First-principles data

With r2SCAN meta-GGA, we obtain for interstitial H near the interface of amorphous Al2O3 on ZnO(11-20) (1.9 Å into the amorphous Al2O3 from interface 1, bonded to 1 O at charge +1, bonded to 1 Al at charge -1) (remark: one site in one model; a metastable level in HSE06; the same calculation in HSE06 missed its lab check) a transition level above valence band of ZnO (0/-1) of 0.83 eV.